DFT results

Crystal & Symmetry & Case & Method & Result \\
\hline
orthorhombic Ca$_{3}$Zn$_{4}$ & Immm, no. 71 & - & BEEF-vdW & cell volume per atom 25.5 Å^3/atom \\
tetragonal LiLa$_{2}$CuO$_{2}$S$_{2}$ & P$\bar{4}$m2, no. 115 & neutral Cu vacancy defect (Vac$_\text{Cu}$), 32-atom cell & PBEsol & calculated largest energy gap near the Fermi level 2.390 eV; calculated HOMO-LUMO gap 0.000 eV \\